First-principles data

Crystal & System & Method & Remark & Result \\
\hline
gaseous AsCl(OEt) & name: chloro(ethoxo)arsenic & ωB97M-V//ωB97X-D3(BJ) & not checked against measurements & adiabatic ionization energy (AIE) 7.60 eV \\
an extra Zn atom in silicon-rich hydrogenated amorphous silicon nitride (SiN:H) with 13% H & Fermi level at mid-gap & r2SCAN & not checked against measurements; the glass is a bond-switching model; no lower charge was tried & thermodynamically stable charge state 0.00 e \\
(101) surface of α-cristobalite SiO2 with a single-silanol density of 4.9 nm⁻² & N atom (in C6H18N3Si; bonded to 2 C and Si; one of 2 alike) of the adsorbed product of the step O-H* + SiH(NMe2)3 → O-Si(NMe2)3* + H2, coverage 0.61 per nm² & r2SCAN on r2SCAN+rVV10 geometries & the product may have lower forms & ground-state QTAIM charge of N -1.58 e; final-state Bader charge of N, including the core-hole charge -1.34 e; number of electrons gained by the adsorbate on core-hole formation from Bader analysis, which overestimates the charge transfer 0.08 \\
amorphous Si3N4 with 4.3 NH2 and 4.3 NH per 100 Å² of surface & reaction C4H7O2* + H* → C3H8 + CO2* at a full inhibitor layer of butanoic acid (bound by nPrCOOH + NH2* → C4H7O2* + NH3; 4.3 per nm²), 1.16 nm² cell & optB88-vdW//r2SCAN+rVV10 & r2SCAN+rVV10 missed its lab check on layers' densities and losses; its edge-sharing tetrahedra may be unusually reactive; one patch of a glass that a learned potential made; the slab has a lower form & ΔE‡ 3.51 eV; reaction energy to the adsorbed products 0.24 eV; reaction energy to the separated products 0.70 eV; desorption energy of the gaseous by-product 0.46 eV \\
N DB with three Ga back bonds near the SiO2/Al0.25Ga0.75N interfaces on the polar faces & 0.9 Å into the Al0.25Ga0.75N from interface 2, the N face, (000-1), of Al0.25Ga0.75N against SiO2, total charge +1, reaction: N-H + H on an anion → bare N + H2 & HSE06 + transition-state theory with a kT/h prefactor & one path at one site in one model; a lower spin state wasn't relaxed; not checked against measurements & base-10 logarithm of the zero-point-corrected forward rate in s⁻¹ at 125 °C -61.6; base-10 logarithm of the zero-point-corrected forward rate in s⁻¹ at 400 °C -30.9 \\
free-standing ZrO2 slab (parent phase: polar orthorhombic Pca21, orientation: (101), cation layers: 8) & polar axis c, in-plane lattice relaxed, with areas as cut, with 1 × (OH⁻ added on the positive face and H⁺ added on the negative face) per 37 Å² cell & one-shot HSE06 on r2SCAN+rVV10 orbitals and geometries & not checked against measurements & surface energy γ (mean of both faces, relative to the crystal and free H2O at 0 K) 1.07 J/m^2; energy above the monoclinic bulk (space group P21/c), with H2O referenced to the free molecule at 0 K 372.0 meV per cation; total energy of the corresponding bulk phase relative to the bulk m-phase (P21/c) 62.4 meV per cation \\
hydroxylated monoclinic HfO2(-111), with 2.3 terminal OH and 2.3 bridging OH per nm² & surface Hf atom (bonded to 6 O, and to O of the adsorbate; 1.6 Å below the adsorbate-free surface's top heavy atom; one of 2 alike) beside intact adsorbed RuO4, coverage 0.76 per nm² & HSE06 ΔSCF on r2SCAN+rVV10 geometries & its lab check passed, but had no case like this; less sure for a transition metal in a compound & XPS chemical shift of Hf 4f7/2 from the substrate component -0.02 eV \\
breaking of the Ge-Si bond in a cluster model of SiGe, GeH(SiH3)F-SiH3, on reaction with HF in the aqueous phase & 3 further explicit waters, etchant at 1 mol/L, an alternative to the lowest path found, direct path with no adduct & r2SCAN-D4/SMD//B3LYP-D4 & this method missed its lab check; ωB97M-V's barriers for Ge and SiGe are far above those from measured etch rates & activation free energy at 25 °C (largest rise from the reactants or any earlier minimum) 148.4 kJ/mol \\
SiI2N(C(CH3)(NCH3))(CH3) adsorbed on Si-terminated CoSi2(111) & - & rev-vdW-DF2 & - & maximum Si-I bond length within the adsorbate 2.58 Å \\
bare Mo(110) & surface Mo atom (bonded to 10 Mo, and to 2 Cl and Mo of the adsorbate; 0.3 Å above the adsorbate-free surface's top heavy atom; one of 2 alike) beside reacted MoCl5 (split into ClMo (on Mo) and 4 × Cl (on Mo)), coverage 0.89 per nm² & r2SCAN ΔSCF on r2SCAN+rVV10 geometries & its lab check passed, but had no case like this; other products may be lower & Fermi-referenced Mo 3d5/2 XPS binding energy calibrated to a single measured peak 227.88 eV; XPS chemical shift of Mo 3d5/2 from the substrate component -0.01 eV; Mo 3d5/2 core-level shift excluding final-state screening, relative to the same line of the substrate 0.18 eV; final-state contribution to the Mo 3d5/2 core-level shift relative to the substrate peak -0.19 eV \\
the gas-phase dissociative electron attachment e⁻ + iPr → CMe2⁻ + H & parent molecule: isopropyl radical & B2GP-PLYP-D3(BJ)//ωB97X-D3(BJ) & not checked against measurements & thermochemical threshold at 0 K 4.12 eV \\
the gas-phase reaction FeCp2 → FeCp + Cp & - & PBE0-D3(BJ) & not checked against measurements; a ground state's spin is unsure & bond-breaking enthalpy at 298 K 380.7 kJ/mol; entropy of reaction at 298 K and 1 bar 257 J/(mol K) \\
decomposition of adsorbed CHNC to adsorbed CH and adsorbed CN on the Ir(111) surface & - & harmonic transition-state theory on optB88-vdW//rev-vdW-DF2 & the same calculation in rev-vdW-DF2 missed its lab check on barriers & log10 of the rate constant of the forward reaction in s⁻¹ at 200 °C 4.6; log10 of the rate constant of the forward reaction in s⁻¹ at 300 °C 6.0; log10 of the rate constant of the forward reaction in s⁻¹ at 400 °C 7.1; base-10 logarithm of the per-site reverse rate constant in s⁻¹ at 300 °C and unit coverages -0.4 \\
amorphous In-Ga-Zn-O (In:Ga:Zn = 1:3:2) & O atom (bonded to 2 Ga and 1 Zn at 1.82 to 1.97 Å) (the higher in coupling of 2 such), defect-free, quenched sample 5 & r2SCAN & such values missed their lab check; a learned potential made the glass & ¹⁷O NMR quadrupolar coupling parameter C_Q 5.99 MHz; EFG tensor asymmetry 0.53 \\
Si0.5Ge0.5(100)-(2×1) with its dimer atoms each bearing one Cl & etch step (*Si)SiCl3 → *SiCl + SiCl2(g) (SiCl2 leaving; once the site has reacted with 2 Cl2), 1.22 nm² cell & transition-state theory on HSE06-D3(BJ)//r2SCAN+rVV10 & r2SCAN+rVV10 missed its lab check on barriers; includes the strain of a crowded layer; one random arrangement of the alloy; the products lie above the transition state & log10 of the barrier-crossing rate constant in s⁻¹ at 25 °C -0.9; log10 of the barrier-crossing rate constant in s⁻¹ at 250 °C 5.2; log10 of the barrier-crossing rate constant in s⁻¹ at 600 °C 8.4 \\
one Ru atom on free-standing monolayer 1H-MoS2 with a 21.8° tilt boundary of pentagons and heptagons, with Mo-Mo bonds & where it lands & r2SCAN+rVV10 & - & Ru Bader charge 0.08 e; Hirshfeld magnetic moment of Ru 0.59 μ_B; net spin moment 0 μ_B; closest Ru–S distance 2.37 Å; closest Ru–Mo distance 2.42 Å \\
dissociation of adsorbed CH2N into CH2* and N* on Si-terminated TaSi2(10-12) & - & RPBE//rev-vdW-DF2 & the surface itself rearranges & ETS − EIS, with the adsorbed reactant as initial state 0.89 eV \\
the gas-phase dissociative ionization e⁻ + NiCp(OH) → NiCp + OH⁺ + 2 e⁻ & - & ωB97M-V//ωB97X-D3(BJ) & not checked against measurements & thermochemical threshold at 0 K 16.92 eV \\
1L-MoS2 on polar 1L-CuBiP2S6 & 2×2 on 1×1 cells, the polar layer strained to fit, the polar layer's dipole towards MoS2, which lies on its side with the Cu & rev-vdW-DF2 & not checked against measurements & layer-layer binding energy 18.04 meV/Å^2; d_int (distance between the layers' facing atomic planes) 3.210 Å; electrostatic potential step ΔV (upper minus lower vacuum) 0.185 V \\
sublimation 1/3 Sn3(Me)6S3(s) → SnC2H6S(g) & molecular crystal, space group P43212, 4 formula units per primitive cell & r2SCAN-D4//rev-vdW-DF2 & the same calculation in rev-vdW-DF2 missed its lab check on differences between like compounds & vibrationless sublimation energy Δ_subE at 0 K 216.7 kJ/mol; estimated sublimation enthalpy ΔH_sub at 298 K (static ΔE_sub − 2RT) 211.7 kJ/mol \\
gas-phase fragmentation of the rearranged H2CN⁺ cation to HCN⁺ and atomic hydrogen & parent molecule: methaniminyl radical & ωB97M-V//ωB97X-D3(BJ) & not checked against measurements & energy of dissociation at 0 K 7.13 eV \\
gas-phase dissociative electron attachment e⁻ + HfCp(NH2) → HfCp⁻ + NH2 & - & r2SCAN-D4//ωB97X-D3(BJ) & not checked against measurements & thermochemical threshold at 0 K 3.88 eV \\
the gas-phase reaction Te(NEt2)2 → Te(NEt2) + NEt2 & - & PBE0-D3(BJ) & - & Te-N bond length to the leaving ligand in the reactant 2.024 Å; total Wiberg-Mayer bond order to the leaving ligand 0.87; k_rel (relaxed force constant) of the bond undergoing dissociation 229 N/m; q_Bader(LG), reactant (LG = leaving group) -0.45 e; De to unrelaxed fragments 200 kJ/mol \\
sinoite (Si2ON2) & Ar in an interstitial position (Ar_{i}), in the growth that favours it most, with chemical potentials relative to the elements of 0 eV for Ar & r2SCAN with HSE06 band edges & a lower state may be missing; not checked against measurements & formation energy at the VBM for charge state 0 2.44 eV; defect formation energy E^f for a mid-gap Fermi level 2.44 eV \\